First-principles data

Within r2SCAN+rVV10, the reaction [C4H9S]* + Hf(OtBu)4 → OtBu* + [C4H9S]Hf(OtBu)3* (Hf(OtBu)4 = tetrakis(tert-butoxo)hafnium) at a full inhibitor layer of butanethiol (bound by BuSH → C4H9S* + ½ H2; 6.1 per nm²) on bare Cu(111) (1.48 nm² cell) (remark: a surface atom is drawn up, over an unknown barrier; an inhibitor lifts off the surface, over an unknown barrier; an unconfirmed saddle) is found to have a Bader charge of the reacting Cu atom at the transition state of 0.48 e, a Bader charge of the reacting S atom at the transition state of -0.53 e, a Bader charge of the reacting Hf atom at the transition state of 2.51 e and a Bader charge of the reacting O atom at the transition state of -1.16 e.